Simulation summary

1. α-quartz GeO2 [P3121], (0001) surface, 9.6 Å film: PBE+D3(BJ) calculated energy gap 3.27 eV; vs measured: bulk GeO2 (hexagonal, quartz type, P3121): band gap = 6.6 eV
2. hexagonal Cu3Sn intermetallic [P6_3/mmc], (0001) face, 4.3 Å film: BLYP surface formation energy 0.75 J/m^2
3. Zn5S2Se2Te [I-4m2], (100) surface, 4.0 Å film: DFT-PBE IP 5.19 eV
4. cubic NaTh3 intermetallic [Pm-3m]: DFT-r2SCAN lattice parameter along the a axis 5.024 Å
5. monoclinic BaCd2P2 (barium cadmium phosphide) [C2/m]: PET-MAD-S 1.6 (machine-learned potential) cell volume per atom 25.8 Å3/atom
6. orthorhombic Ti2NbMoSi8 (titanium niobium molybdenum silicide) [C222]: DFT-r2SCAN near-Fermi-level density of states (DOS, window half-width ≈ 0.4 eV) 0.320 states/eV per atom
7. strontium, slab cut parallel to the (10-10) plane, about 11 Å thick, with Pb for the outermost Sr: DFT-PBEsol work function 3.20 eV
8. vacancy-ordered double perovskite Cs2PbCl6 [Fm-3m], (110) surface, 11.5 Å film: DFT-PBE mean nearest-neighbor separation 2.822 Å, film thickness (nucleus to nucleus) 11.14 Å, smallest interatomic separation 2.551 Å
9. rhombohedral Mg3AlSi8 (magnesium aluminum silicide) [R-3m]: PET-OMat-S (machine-learned potential) (remark: doubtful: the cell and its end members may not have kept one structure) enthalpy of mixing ΔH_mix from the R-3m end members MgSi2 and AlSi2 15.03 meV/atom
10. tetragonal LiRhO2 (lithium rhodium oxide) [I4_1/amd], Zn at the Li position, 1 in 8: DFT-PBE (remark: doubtful) total spin moment ms of the cell 0.223 μB, largest local spin magnetic moment μ_spin 0.129 μB
11. TaWS2Se2 [P3m1], neutral Ta vacancy, 24-atom cell: TPSS near-Fermi-level density of states (DOS, window half-width ≈ 0.4 eV) 0.259 states/eV per atom
12. rock-salt nickel oxide: DFT-PBE (remark: doubtful) near-Fermi-level density of states (DOS, window half-width ≈ 0.2 eV) 0.909 states/eV per atom, ⟨vF⟩ 4.208 10⁵ m/s
13. tetragonal ZrHfCN [P4/mmm]: PET-OMat-S (machine-learned potential) frequency of the lowest Γ-point optical mode (negative values denote imaginary frequencies) 182.1 cm-1
14. (10-10)-oriented trigonal palladium ditelluride surface [P-3m1], 7.0 Å film: DFT-PBEsol surface formation energy 0.46 J/m^2
15. (110)-oriented chalcopyrite-type NaPN2 surface, 10.5 Å film: HSE06+D3(BJ)-ATM CBM depth below vacuum 1.73 eV
16. GeSb2Se4, Bi at the Se position (next to 3 Ge) in a sheet, 1 in 16: DFT-PBEsol substitution energy E_sub 1.18 eV
17. orthorhombic TiWSi4 (titanium tungsten silicide) [F222]: vdW-DF2 calculated energy gap 0.00 eV
18. rhombohedral SbBiSeTe2 [R3m], 2D sheet, 3 layers: r2SCAN+D3(BJ) (remark: doubtful) IP 4.80 eV
19. monoclinic Mo3WS5Se3 [Pm]: r2SCAN+D3(BJ) lattice parameter along the a axis 5.566 Å, lattice parameter b 3.218 Å, cell length c 12.68 Å
20. antiperovskite PbCa3O: DFT-PBEsol (remark: doubtful) Hill-averaged shear modulus GH 43.99 GPa, Hill Young's modulus EH 105.1 GPa, c11 102.5 GPa, c12 34.87 GPa, c44 52.45 GPa, Poisson's ratio (Hill) 0.195
21. (10-10)-oriented hexagonal lanthanum chloride surface [P6_3/m], 13.2 Å film: DFT-PBE surface formation energy 0.12 J/m^2
22. Al4P3As [R3m], (11-20) surface, 3.9 Å film: MACE-MPA-0 (machine-learned potential) surface formation energy 0.70 J/m^2
23. monoclinic InBiSb2Te6 [Cm], 2D sheet, 2 layers: PBE+D3 calculated energy gap 0.27 eV
24. cubic AlAg3 intermetallic [Pm-3m]: DFT-PBE incompressibility 97 GPa
25. tetragonal Cd2ZnTe3 (cadmium zinc telluride) [I-4m2], Cu at the Zn position, 1 in 5: DFT-PBE (remark: doubtful) total spin moment ms of the cell 0.250 μB, largest local spin magnetic moment μ_spin 0.064 μB
26. orthorhombic AgMg2GaS4 (silver magnesium gallium sulfide) [Pmn2_1], Li at the Ag position, 1 in 4: TPSS (remark: doubtful: it includes the strain energy of another functional's geometry) substitution energy E_sub -2.34 eV
27. (100)-oriented orthorhombic BAl2P2As surface [Imm2], 5.5 Å film: SCAN CBM depth below vacuum 5.18 eV
28. (110)-oriented zinc-blende niobium nitride surface, 8.4 Å film: DFT-PBE mean nearest-neighbor separation 1.982 Å, film thickness (nucleus to nucleus) 7.207 Å, smallest interatomic separation 1.947 Å
29. IrNiSi2 [Pmn21], (100) surface, 12.2 Å film: optB88-vdW near-Fermi-level density of states (DOS, window half-width ≈ 0.2 eV) 0.330 states/eV per atom
30. (110)-oriented C11b tungsten disilicide surface, 6.8 Å film: AM05 near-Fermi-level density of states (DOS, window half-width ≈ 0.2 eV) 0.676 states/eV per atom
31. 3R-tungsten disulfide, 2D sheet, 1 layer: DFT-PBE CBM depth below vacuum 3.59 eV
32. (110)-oriented B1 zinc oxide surface, 9.1 Å film: PBEsol+D3(BJ) work function 5.26 eV; vs measured: ZnO (P63mc): work function = 4.68 eV